First-principles data

| Formula | Symmetry | Case | Method | Remark | Result |
|---|---|---|---|---|---|
| monoclinic Mn6AlGa2B6 (manganese aluminum gallium boride) | C2/m, No. 12 | - | PBEsol+DMFT | - | largest long-lived d-shell local moment in the paramagnetic state 0.533 Bohr magnetons; instantaneous d-shell moment (maximum over sites) 1.919 Bohr magnetons; quasiparticle mass renormalization 1.669 |
| trigonal VPt3Te8 (vanadium platinum telluride) | P-3m1, No. 164 | Pt-site Hf (site 2 of 2), 1 in 9 | PBEsol+DMFT | - | largest long-lived d-shell local moment in the paramagnetic state 2.394 Bohr magnetons; instantaneous d-shell moment (maximum over sites) 2.758 Bohr magnetons |
| rhombohedral GST124 | R3m, No. 160 | Sb-site vanadium (site 2 of 2), 1 in 8 | PBEsol+DMFT | - | largest long-lived d-shell local moment in the paramagnetic state 3.169 Bohr magnetons; instantaneous d-shell moment (maximum over sites) 3.361 Bohr magnetons |
| cubic LiLuNiGe (lithium lutetium nickel germanide) | F-43m, No. 216 | - | PBEsol+DMFT | - | largest long-lived d-shell local moment in the paramagnetic state 0.000 Bohr magnetons; instantaneous d-shell moment (maximum over sites) 0.987 Bohr magnetons |
| trigonal Mg3MnN3 (magnesium manganese nitride) | P-3, No. 147 | neutral Mg self-interstitial, 42-atom cell | PBEsol+DMFT | - | largest long-lived d-shell local moment in the paramagnetic state 2.635 Bohr magnetons; instantaneous d-shell moment (maximum over sites) 2.976 Bohr magnetons |
| tetragonal Ca4Fe4P4C3N | I4mm, No. 107 | - | PBEsol+DMFT | - | largest long-lived d-shell local moment in the paramagnetic state 0.797 Bohr magnetons; instantaneous d-shell moment (maximum over sites) 1.857 Bohr magnetons; quasiparticle mass renormalization 1.936 |
| tetragonal W-Cr compound W2Cr | I4/mmm, No. 139 | - | PBEsol+DMFT | - | largest long-lived d-shell local moment in the paramagnetic state 0.089 Bohr magnetons; instantaneous d-shell moment (maximum over sites) 1.840 Bohr magnetons; quasiparticle mass renormalization 1.091 |
| cubic Ni4AgS8 (nickel silver sulfide) | F-43m, No. 216 | (001) face, 9.6 Å film | PBEsol+DMFT | - | largest long-lived d-shell local moment in the paramagnetic state 0.197 Bohr magnetons; instantaneous d-shell moment (maximum over sites) 1.122 Bohr magnetons; quasiparticle mass renormalization 1.184 |
| NiPt | - | (001) film, about 8 Å thick, with Fe for the outermost Ni | PBEsol+DMFT | - | largest long-lived d-shell local moment in the paramagnetic state 2.900 Bohr magnetons; instantaneous d-shell moment (maximum over sites) 3.030 Bohr magnetons |
| trigonal diiron silicide | P-3m1, No. 164 | Si-site Cr, 1 in 12 | PBEsol+DMFT | - | largest long-lived d-shell local moment in the paramagnetic state 2.294 Bohr magnetons; instantaneous d-shell moment (maximum over sites) 2.571 Bohr magnetons |
| Fe3Co2Ni5 | P2/m | - | PBEsol+DMFT | - | largest long-lived d-shell local moment in the paramagnetic state 2.163 Bohr magnetons; instantaneous d-shell moment (maximum over sites) 2.548 Bohr magnetons |
| monoclinic Sr2CoTeO6 | P21/c, No. 14 | Co-site Fe, 1 in 4 | PBEsol+DMFT | - | largest long-lived d-shell local moment in the paramagnetic state 3.791 Bohr magnetons; instantaneous d-shell moment (maximum over sites) 3.819 Bohr magnetons |
| Ti2Nb2CN3 | P4/mmm | - | PBEsol+DMFT | - | largest long-lived d-shell local moment in the paramagnetic state 0.138 Bohr magnetons; instantaneous d-shell moment (maximum over sites) 1.604 Bohr magnetons; quasiparticle mass renormalization 1.145 |
| Sr2MoAlO6 | Fm-3m | - | PBEsol+DMFT | - | largest long-lived d-shell local moment in the paramagnetic state 0.634 Bohr magnetons; instantaneous d-shell moment (maximum over sites) 1.663 Bohr magnetons |
| tetragonal Ba2CuO4 (barium copper oxide) | I4/mmm, No. 139 | - | PBEsol+DMFT | - | largest long-lived d-shell local moment in the paramagnetic state 0.013 Bohr magnetons; instantaneous d-shell moment (maximum over sites) 0.888 Bohr magnetons |
| MgRh6Si4 | P-6m2 | Sb substituting for Si (9-fold site), 1 in 12 | PBEsol+DMFT | - | largest long-lived d-shell local moment in the paramagnetic state 0.046 Bohr magnetons; instantaneous d-shell moment (maximum over sites) 1.163 Bohr magnetons |
| hexagonal Y-Ni-Ga-Sn compound Y3NiGa3Sn2(10-10) | P-62m, No. 189 | 6.2 Å film | PBEsol+DMFT | - | largest long-lived d-shell local moment in the paramagnetic state 0.038 Bohr magnetons; instantaneous d-shell moment (maximum over sites) 1.021 Bohr magnetons; quasiparticle mass renormalization 1.033 |
| Ti2PdCu2Zn2 | R-3m | (10-11) surface, 3.6 Å film | PBEsol+DMFT | - | largest long-lived d-shell local moment in the paramagnetic state 0.825 Bohr magnetons; instantaneous d-shell moment (maximum over sites) 1.863 Bohr magnetons; quasiparticle mass renormalization 1.699 |
| cubic silicon | Ia-3, No. 206 | Pd at a substitutional site, 1 in 64 | PBEsol+DMFT | - | largest long-lived d-shell local moment in the paramagnetic state 0.017 Bohr magnetons; instantaneous d-shell moment (maximum over sites) 0.661 Bohr magnetons |
| monoclinic Mo4CoGaSe5S3 | Cm, No. 8 | - | PBEsol+DMFT | - | largest long-lived d-shell local moment in the paramagnetic state 1.562 Bohr magnetons; instantaneous d-shell moment (maximum over sites) 1.831 Bohr magnetons |
| Hf2TiN2O3 | Amm2 | - | PBEsol+DMFT | - | largest long-lived d-shell local moment in the paramagnetic state 0.015 Bohr magnetons; instantaneous d-shell moment (maximum over sites) 1.242 Bohr magnetons |
| tetragonal Mn-Au-Ag compound MnAu12Ag3 | P4/mmm, No. 123 | Ag-site In (site 1 of 2), 1 in 6 | PBEsol+DMFT | - | largest long-lived d-shell local moment in the paramagnetic state 3.831 Bohr magnetons; instantaneous d-shell moment (maximum over sites) 3.906 Bohr magnetons |
| rhombohedral RhBiS2 (rhodium bismuth sulfide) | R-3m, No. 166 | S-site O, 1 in 14 | PBEsol+DMFT | - | largest long-lived d-shell local moment in the paramagnetic state 0.027 Bohr magnetons; instantaneous d-shell moment (maximum over sites) 1.170 Bohr magnetons |
| cubic Laves phase LaRh2 | - | Rh-site Pt, 1 in 16 | PBEsol+DMFT | - | largest long-lived d-shell local moment in the paramagnetic state 0.061 Bohr magnetons; instantaneous d-shell moment (maximum over sites) 1.250 Bohr magnetons |
| trigonal Zr3CrAl2C2 (zirconium chromium aluminum carbide) | P3m1, No. 156 | neutral Zr vacancy (site 2 of 3), 32-atom cell | PBEsol+DMFT | - | largest long-lived d-shell local moment in the paramagnetic state 1.905 Bohr magnetons; instantaneous d-shell moment (maximum over sites) 2.582 Bohr magnetons |
| Ir6NiGa5 | Immm | (001) surface, 6.4 Å film | PBEsol+DMFT | - | largest long-lived d-shell local moment in the paramagnetic state 0.217 Bohr magnetons; instantaneous d-shell moment (maximum over sites) 1.086 Bohr magnetons; quasiparticle mass renormalization 1.107 |
| cubic BaSrZrMnO6 | F-43m, No. 216 | - | PBEsol+DMFT | not the ground state | largest long-lived d-shell local moment in the paramagnetic state 2.948 Bohr magnetons; instantaneous d-shell moment (maximum over sites) 3.151 Bohr magnetons |
| CrPt5P | P4/mmm | - | PBEsol+DMFT | - | largest long-lived d-shell local moment in the paramagnetic state 3.651 Bohr magnetons; instantaneous d-shell moment (maximum over sites) 3.861 Bohr magnetons |
| rhombohedral Ir-Co-Zn compound Ir2CoZn(11-20) | R3m, No. 160 | 5.4 Å film | PBEsol+DMFT | - | largest long-lived d-shell local moment in the paramagnetic state 1.314 Bohr magnetons; instantaneous d-shell moment (maximum over sites) 1.784 Bohr magnetons; quasiparticle mass renormalization 2.675 |
| Cd2CuP2O8 | P-1 | (001) surface, 19.5 Å film | PBEsol+DMFT | - | largest long-lived d-shell local moment in the paramagnetic state 0.860 Bohr magnetons; instantaneous d-shell moment (maximum over sites) 0.938 Bohr magnetons |
| tetragonal Fe-Co compound Fe8Co | I4/mmm, No. 139 | - | PBEsol+DMFT | - | largest long-lived d-shell local moment in the paramagnetic state 2.015 Bohr magnetons; instantaneous d-shell moment (maximum over sites) 2.474 Bohr magnetons |
| orthorhombic CsFeF4 (cesium iron fluoride) | Pbcm, No. 57 | - | PBEsol+DMFT | not the ground state | largest long-lived d-shell local moment in the paramagnetic state 4.802 Bohr magnetons; instantaneous d-shell moment (maximum over sites) 4.820 Bohr magnetons |